Computed values

According to DFT-LDA, HgMg3Te3Se (Pm) has an atomic volume of 30.7 Å³/atom.